Calculated properties

trigonal SrFeCr<sub>2</sub>O<sub>8</sub> (#164), uniaxial strain ∥ [11-20]: -1%; PET-OMat-S (machine-learned potential); average volume per atom: 15 Å^3/atom
rhombohedral KSnS<sub>2</sub> (#166); PET-OMAD-S (machine-learned potential); heat of formation: -0.8 eV/atom
rhombohedral CoPtAl<sub>2</sub> (#146); r²SCAN (remark: doubtful: it includes the strain energy of another functional's geometry); heat of formation: -0.7 eV/atom
monoclinic Ga<sub>5</sub>AlP<sub>4</sub>As<sub>2</sub> (#8); GGA-PBEsol; average electron effective mass: 0.12 mₑ
trigonal WCrSi<sub>4</sub>C<sub>6</sub> (#156), +0.8% equibiaxial strain in (0001); GGA-PBEsol; mean density of states in a window of roughly ±0.4 eV centred on E<sub>F</sub>: 0.263 states/eV per atom; spin polarization around the Fermi energy: 14.72 %; maximum spin magnetic moment on a single atom: 1.846 μ_B; strain energy: 2.032 meV/atom; mean in-plane normal stress in the tension-positive convention: 3.957 GPa
tetragonal Ca<sub>2</sub>HfTiO<sub>6</sub> (#124); GGA-PBEsol (remark: doubtful); orientationally averaged effective hole mass (harmonic average): 0.724 mₑ
Pb5S2SeTe2 (I4mm); mTASK; orientationally averaged effective hole mass (harmonic average): 0.215 mₑ; median optical transition energy: 3.680 eV
tetragonal NaCu<sub>2</sub>VS<sub>4</sub> (#111), in the unit cell of NaCu<sub>2</sub>VSe<sub>4</sub>; HSE; computed E<sub>g</sub>: 2.0 eV
triclinic C<sub>4</sub>H<sub>12</sub>Br<sub>6</sub>O<sub>4</sub>Ta<sub>2</sub> (#2); r2SCAN+D3(BJ)-ATM+SOC; computed E<sub>g</sub>: 2.8 eV
WIr3Co2 (C2/m), -0.75% uniaxial strain along [001]; PBEsol+DMFT; computed E<sub>g</sub>: 0.0 eV
rhombohedral Sc<sub>2</sub>STe<sub>2</sub> (#166); HSE; computed direct band gap: 1.538 eV
tetragonal B<sub>7</sub>NP<sub>6</sub> (#119), +3% equibiaxial strain in (001); r²SCAN; orientationally averaged effective hole mass (harmonic average): 0.327 mₑ; strain energy: 24.09 meV/atom; mean in-plane normal stress in the tension-positive convention: 11.56 GPa
SnSi2O6 (C222), P2 order with 33% unlike pairs; SevenNet-0 (machine-learned potential); average volume per atom: 16 Å^3/atom
orthorhombic VFeCoPd (#47); GGA-PBEsol (remark: doubtful); computed E<sub>g</sub>: 0.0 eV
rhombohedral Pd<sub>3</sub>GeSe<sub>5</sub> (#146); GGA-PBEsol; average volume per atom: 19 Å^3/atom
Ca2LaInS4 (P2/m), -2.4% biaxial strain in the (001) plane; WC; computed E<sub>g</sub>: 0.0 eV
LaSb2 (P4/nmm); GGA-PBEsol; density: 7.239 g/cm³; ⟨d<sub>NN</sub>⟩: 3.202 Å; lattice parameter along the a axis: 4.519 Å; c: 8.591 Å; average of the 9 shortest interatomic distances from the La site: 3.301 Å
tetragonal FeSi<sub>5</sub> (#140); DFT-LDA; mean density of states in a window of roughly ±0.4 eV centred on E<sub>F</sub>: 0.495 states/eV per atom
trigonal Mg<sub>3</sub>Cu<sub>2</sub>Hg<sub>2</sub>P<sub>4</sub> (#164); PET-OMat-S (machine-learned potential); polycrystalline shear modulus in the Voigt-Reuss-Hill approximation: 14.48 GPa; E<sub>VRH</sub>: 40.71 GPa; elastic constant C<sub>11</sub>: 112.3 GPa; elastic constant C<sub>12</sub>: 81.28 GPa; elastic constant C<sub>13</sub>: 49.08 GPa; elastic constant C<sub>33</sub>: 85.16 GPa
hexagonal Ni<sub>5</sub>Cu (#187); WC; computed E<sub>g</sub>: 0.0 eV
trigonal Sr<sub>2</sub>BO<sub>3</sub>Br (#150); LAK; heat of formation: -2.9 eV/atom
monoclinic HfTi<sub>2</sub>CrC<sub>4</sub> (#12); r²SCAN; heat of formation: -0.7 eV/atom
trigonal Hf<sub>3</sub>Zr<sub>2</sub>RuN<sub>6</sub> (#156); PBEsol+DMFT; largest lasting magnetic moment of any d shell in the paramagnetic regime: 0.109 μ_B; largest equal-time local magnetic moment of any d shell: 1.541 μ_B; QP mass enhancement: 1.061
orthorhombic Ag<sub>9</sub>Cu (#47); DFT-LDA (remark: doubtful: the k-mesh, or the interpolation on it, may be too coarse); mean density of states in a window of roughly ±0.2 eV centred on E<sub>F</sub>: 0.256 states/eV per atom
trigonal Cu<sub>3</sub>NO<sub>4</sub> (#164); HSE06+D3(BJ); computed direct band gap: 1.937 eV
trigonal Cd<sub>2</sub>SnO<sub>3</sub> (#164); WC; mean density of states in a window of roughly ±0.2 eV centred on E<sub>F</sub>: 0.136 states/eV per atom
monoclinic C<sub>6</sub>H<sub>2</sub>F<sub>4</sub>O<sub>2</sub> (#14); r2SCANh; computed E<sub>g</sub>: 4.1 eV
trigonal Ni<sub>5</sub>Cu<sub>3</sub>In<sub>4</sub> (#156); r²SCAN; average volume per atom: 14 Å^3/atom
BaSrTl2I6 (R3), +1.5% uniaxial strain along [0001]; GGA-PBEsol; average volume per atom: 48 Å^3/atom
cubic Sr<sub>6</sub>TaO<sub>8</sub> (#225), -3% equibiaxial strain in (001); r²SCAN; mean density of states in a window of roughly ±0.4 eV centred on E<sub>F</sub>: 0.314 states/eV per atom; strain energy: 18.78 meV/atom; mean in-plane normal stress in the tension-positive convention: -5.757 GPa
hexagonal MnFe (#187), P-6m2 ordering, 56% unlike pairs; HSE; mean density of states in a window of roughly ±0.2 eV centred on E<sub>F</sub>: 0.693 states/eV per atom
ScBN2 (Pmma); DFT-LDA (remark: doubtful: the gap is so narrow that the bands may be inverted); orientationally averaged effective hole mass (harmonic average): 0.610 mₑ